DFT results

ordered Hf0.25Ti0.25Zr0.5O2 [P-42m]
functional: PET-OMat-S (machine-learned potential)
remark: doubtful: the cell and its end members may not have kept one structure
mixing energy relative to HfZrO4 and TiZrO4 in the Pban structure: -10.25 meV per atom